Calculated properties

[DFT (r2SCAN)] HfZrOsIn2 (I4mm, No. 107): theoretical density = 10.99 g/cm^3, cohesive energy per atom = 5.31 eV atom⁻¹, D(EF) = 0.435 per eV per atom
[DFT (r2SCAN)] Ag15HgCd8Ge7BSe32(011) (P1, No. 1) (remark: may be polar): surface energy σ = 0.32 J/m²
[DFT (r2SCAN)] Sc14Hf3Zn31 (P3m1, No. 156) (remark: the magnetic order is undecided): magnetization M = 0.03 μ_B/atom
[r²SCAN+rVV10] NaGaSe2 (Pna21, No. 33): minimum energy separation to the next conduction band for states near the CBM = 0.56 eV, effective electron mass mn* in the direction of lowest mass = 0.22 m_0, heaviest principal electron mass = 0.28 m_0, splitting between the spin-up and spin-down conduction band minima = 0.00 eV, vertical energy gap from the conduction band edge to the next band up = 0.65 eV, closest approach in energy of the top valence band to the next lower band around the VBM = 0.01 eV
[DFT (r2SCAN)] MgCoCrO4 (P4122), (110) surface: adsorption energy for H2O bound to a cationic metal or metalloid centre = -0.90 eV, adsorption energy for CO bound to a cationic metal or metalloid centre = -1.09 eV, ΔΔE_ads(CO − H2O) at a metal/metalloid ion site = -0.19 eV
[r²SCAN+rVV10] ScZr3C3 (P2/m, No. 10): E_form = -0.86 eV atom⁻¹
[hybrid DFT (HSE06)] Li2UN2 (P-3m1): calculated energy band gap = 1.48 eV
[hybrid DFT (HSE06)] PdTi11O24 (C222, No. 21): calculated energy band gap = 3.10 eV
[DFT (r2SCAN)] Ni3Ga2Ge (P-3m1, No. 164): bulk modulus = 169 GPa
[hybrid DFT (HSE06)] Ga2CrS4 (I-4, No. 82): calculated smallest valence-to-conduction band separation at the same k-point = 2.44 eV, calculated band gap with SOC = 2.39 eV
[DFT (r2SCAN)] Sc4TeS5 (C2, No. 5), neutral Sc monovacancy, Sc-rich: defect formation energy = 6.71 eV
[DFT (r2SCAN)] Y2BiO2 (I4/mmm, No. 139): G = 36 GPa, Young's modulus E = 94 GPa
[DFT (r2SCAN)] Ni3Ir13 (Amm2, No. 38): max. atomic moment = 0.83 μ_B, saturation magnetization = 0.00 T, magnitude of the spin polarisation P at the Fermi energy = 0.00 %, E(lowest non-FM order) − E(FM) = -8 meV per magnetic atom
[DFT (r2SCAN)] Fe2Co (P-3m1, No. 164): mean formation energy of a set of vacancies = 1.96 eV
[r²SCAN+rVV10] Na2HfTe3(131) (C2/m, No. 12), slab: large: energy of adsorption of CO using the density functional chosen for this attempt = -0.96 eV, energy of adsorption of H2O using the density functional chosen for this attempt = -1.01 eV, relative adsorption energy ΔΔE_ads(CO − H2O) from the density functional employed in this trial = 0.05 eV
[DFT (r2SCAN)] Ta2FeRu3Al2 (P-4m2, No. 115): magnetization M = 0.00 μ_B/atom
[r²SCAN+rVV10] Zr15Ag2Hg2Sb(201) (P42/m, No. 84): surface energy σ = 2.05 J/m²
[r²SCAN+rVV10] Mg2ZnBeTe4 (Pmn21): magnetization M = 0.00 μ_B/atom
[DFT (r2SCAN)] Tl2HfO3 (Pnma, No. 62): G = 13 GPa, Young's modulus E = 31 GPa
[DFT (r2SCAN)] TaIr5Zn2 (I4/mmm, No. 139): volume per atom = 14.2 Å³ per atom
[a search for hops corrected in HSE06 (with a learned potential, which alone relaxed some or all structures)] rhombohedral BiAlO3 (R3c), ion: O, by: vacancy, directions: 3 (remark: here with no correction for the supercell's size): HSE06 migration energy for three-dimensional vacancy-mediated O diffusion = 0.29 eV
[r²SCAN+rVV10] LaZnSbTe(0001) (P-3m1, No. 164): surface energy σ = 0.13 J/m²
[r²SCAN+D4] BiSe(0001) (R-3m, No. 166): surface energy σ = 0.13 J/m²
[DFT (r2SCAN)] NaTi2SnB3 (P-3m1): G = 49 GPa, Young's modulus E = 128 GPa
[r²SCAN, from the Fermi surface] Zr2NbGe2 (P4/mbm): ⟨ħω_p⟩ = 3.46 eV
[DFT (PBEsol)] Zr5CTe3 (Pnma, No. 62): theoretical density = 6.01 g/cm^3, ΔE vs. competing phases = 105 meV/atom, D(EF) = 0.75 per eV per atom
[DFT (LDA)] Zr3Co4Si4 (Immm, No. 71): G = 115 GPa, Young's modulus E = 290 GPa
[r²SCAN+U] LuCuO3 (Pnma, No. 62): E_form = -2.25 eV atom⁻¹
[hybrid DFT (HSE06)] SrAc2O4 (I-42d, No. 122): calculated energy band gap = 5.41 eV
[DFT (r2SCAN)] WSeS (P-6m2, No. 187): magnetization M = 0.00 μ_B/atom
[r²SCAN+rVV10] FeSb8(BF4)7F36 (Pm, No. 6) (remark: the magnetic order is undecided): max. atomic moment = 3.75 μ_B
[r²SCAN+rVV10] Tl4BrCl3 (Im-3m, No. 229): theoretical density = 7.39 g/cm^3, ΔE vs. competing phases = 6 meV/atom, cohesive energy per atom = 3.00 eV atom⁻¹